DFT results

compound & space group & case & method & remark & result \\
\hline
Co6Pd & I4/mmm & (100) surface, 5.1 Å film & vdW-DF & - & largest single-site spin moment (m$_{max}$) 1.873 μ_B \\
Ga$_{5}$P$_{2}$Sb$_{3}$(100) surface & Imm2 & 8.3 Å slab & HSE06 & - & specific surface energy 0.57 J/m² \\
HPbSeBr & C2/m & substitutional iodine impurity at the bromine site ($\mathrm{I_{Br}}$), 1-in-6 replacement & r2SCAN+rVV10 & - & ΔE$_{sub}$ 0.39 eV \\
Al$_{2}$SiO$_{5}$ & Pnnm & substitutional copper impurity at the silicon site ($\mathrm{Cu_{Si}}$), 1-in-4 replacement & PBEsol & - & ΔE$_{sub}$ 9.93 eV \\
MoN & P6$_{3}$/mmc & neutral vacant molybdenum site ($\mathrm{Va_{Mo}}$) (site 2 of 2), 32-atom host supercell & AM05 & - & N(E) within ~0.4 eV of E$_{F}$ 0.403 states/eV per atom \\
HfAuCuIn & F$\bar{4}$3m & - & HSE06 & doubtful: it includes the strain energy of another functional's geometry & E$_{f}$ -0.32 eV atom⁻¹ \\
Zr$_{5}$Sn$_{4}$ & P6$_{3}$/mcm & substitutional lead impurity at the tin site ($\mathrm{Pb_{Sn}}$) (8-fold site), 6.25% Pb doping & HSE06 & - & N(E) within ~0.4 eV of E$_{F}$ 0.442 states/eV per atom \\
Ta$_{3}$Nb$_{5}$(110) surface & P4/mmm & 9.3 Å slab & PBEsol & - & workfunction 4.68 eV \\
AlB2-type ScB2 & P6/mmm & N substituting for B, 1 in 16 & PBEsol & - & N(E) within ~0.4 eV of E$_{F}$ 0.279 states/eV per atom \\
ordered MoS$_{0.5}$Se$_{0.5}$Te & - & free-standing 2D crystal & PBEsol & doubtful & IP 5.12 eV \\
TaRhCuGa(110) surface & F$\bar{4}$3m & 10.8 Å slab & optB88-vdW & - & workfunction 4.92 eV \\
L12 Pt3In & Pm-3m & Ge substituting for Pt, 1 in 24 & HSE12s & - & N(E) within ~0.4 eV of E$_{F}$ 0.391 states/eV per atom \\